With r²SCAN, we obtain for a substitutional nitrogen impurity (N_O) in amorphous In-Ga-Zn-O of composition In:Ga:Zn = 2:1:1 (at an O site with original bond lengths of 1.83 and 1.84 Å (Ga–O) and 2.03 Å (Zn–O), EF at the CBM, relative to ½N2 and ½O2) (remark: a learned potential made the glass; not checked against measurements, and a related check on crystals missed; one site in one model) an E_form, charge state +1 of 5.25 eV and an E_form, charge state -1 of 4.11 eV.

With optB88-vdW//rev-vdW-DF2, we obtain for W(OH) adsorbed on W(110) (remark: the same calculation in rev-vdW-DF2 missed its lab check) a formation energy relative to W(s), H2O(g) and H2(g) of -0.27 eV.

Calculations on HCO on O/Mo(110) at an O precoverage of 6.2 atoms/nm² (1.12 nm² of surface per periodic cell) with optB88-vdW//rev-vdW-DF2 (remark: the same calculation in rev-vdW-DF2 missed its lab check on clean surfaces) yield a ΔE_form with CH4, H2O and H2 gases as the energy reference of 0.67 eV and a coverage-induced change in adsorption energy from the clean surface (positive if weaker) of 0.51 eV.

Calculations on CH2CH adsorbed on Si-terminated IrSi(011) (axes b < a < c) with r²SCAN+rVV10//rev-vdW-DF2 (remark: the same calculation in rev-vdW-DF2 missed its lab check) yield a formation energy referenced to gas-phase CH4 and H2 of 1.70 eV.

Calculations on Cl on O's site in amorphous In-Zn oxide (In:Zn = 2:1) (at an O site originally bonded to Zn at 1.87 Å, In at 2.04 Å, Zn at 2.05 Å, Fermi level at the conduction band minimum, against ½Cl2 and ½O2) with HISS (remark: a learned potential made the glass; not checked against measurements; one site in one model) yield an E_form, charge state +1 of 1.12 eV and an E_form, charge state -1 of 1.54 eV.

With r²SCAN+rVV10//rev-vdW-DF2, we obtain for adsorbed cyclo-CH2CH2CH2CH2CH2CH2CH2CH on the (0001) surface of ruthenium (remark: the same calculation in rev-vdW-DF2 missed its lab check) a formation energy referenced to gas-phase CH4 and H2 of 5.53 eV.

Calculations on Al(N(CH3)2) adsorbed on Al-terminated γ-TiAl(110) with RPBE//rev-vdW-DF2 (remark: the same calculation in rev-vdW-DF2 missed its lab check) yield a formation energy relative to Al(s), CH4(g), NH3(g) and H2(g) of 1.73 eV.

Calculations on N on O's site in amorphous In-Ga oxide (In:Ga = 2:1) (at an O site originally bonded to In at 2.14 Å, In at 2.16 Å, In at 2.20 Å, In at 2.38 Å, Fermi level at the conduction band minimum, against ½N2 and ½O2) with HSE06 (remark: a learned potential made the glass; not checked against measurements, and a related check on crystals missed; a single hole may be bound too weakly; one site in one model) yield an E_form, charge state 0 of 4.71 eV.

Calculations on the nitrogen-on-oxygen substitutional defect in InGaZnO4 (amorphous, low density, 4.75 g/cm³) (EF = EC, relative to ½N2 and ½O2, O site bonded in the pristine host to Zn at 1.95, 2.00 and 2.05 Å and In at 2.06 Å) with HSE06 (remark: a learned potential made the glass; not checked against measurements, and a related check on crystals missed; one site in one model) yield an E_form, charge state +1 of 5.57 eV and an E_form, charge state -1 of 4.06 eV.

Calculations on near-interface H interstitial in nitrided SiO2/4H-SiC on the polar faces (1.2 Å into the amorphous SiO2 from interface 2, the C face, (000-1), of 4H-SiC against nitrided SiO2, bonded to 1 N at charge +1, bonded to 1 O at charge -1, Fermi level at the VBM of 4H-SiC, against H2 molecules) with r²SCAN (remark: one site in one model; its depth differs with its charge; not checked against measurements) yield an E_form(q = +1) of -1.16 eV.

With r²SCAN, we obtain for F_O in amorphous In-Zn oxide (In:Zn = 1:1) (threefold O site in the pristine host with Zn at 1.95 Å and In at 2.05 and 2.11 Å, EF = EC, ½F2 and ½O2 as references) (remark: a learned potential made the glass; not checked against measurements; one site in one model; in a larger cell the conduction band may take its electrons; the ion has left its site, so it's more like an interstitial near a neutral vacancy) an E_form, charge state -1 of 0.75 eV.

Calculations on surface-bound NH on aluminum-terminated Al3Ta(110) with rev-vdW-DF2 (remark: this method missed its lab check) yield a formation energy referenced to gas-phase NH3 and H2 of -0.91 eV.

With HISS, we obtain for V_O defect in the interface region of a-Al2O3 on a-InGaZn4O7 (distance to interface 1 = 1.9 Å, in a-Al2O3, Al coordination number 4, EF − E_VBM(a-InGaZn4O7) = 0, μ from the O2 molecule) (remark: one site in one model; not checked against measurements) an E_form(q = 0) of 6.60 eV.

With DD-PBE0, we obtain for interstitial O in amorphous In-Ga-Zn oxide (In:Ga:Zn = 2:3:1) (at a site where it rests at charge 0 as a peroxide ion, with O bonded to Ga at 2.11 Å, In at 2.20 Å, In at 2.54 Å, and O bonded to Ga at 2.16 Å, In at 2.17 Å, In at 2.48 Å, Fermi level at the conduction band minimum, against ½O2) (remark: a learned potential made the glass; not checked against measurements, and a related check on crystals missed; one site in one model) an E_form, charge state 0 of 0.95 eV.

With optB88-vdW//rev-vdW-DF2, we obtain for SiH3SiHSiH3 on Si-terminated CoSi2(111) with 16.1 preadsorbed Si atoms per nm² (1.12 nm² of surface per periodic cell) (remark: the same calculation in rev-vdW-DF2 missed its lab check on clean surfaces) a formation energy referenced to gas-phase SiH4 and H2 of -0.95 eV.

Calculations on CoO(acac) on Co(0001) (acac: acetylacetonate) with optB88-vdW//rev-vdW-DF2 (remark: the same calculation in rev-vdW-DF2 missed its lab check) yield a formation energy relative to Co(s), CH4(g), H2O(g) and H2(g) of 4.21 eV.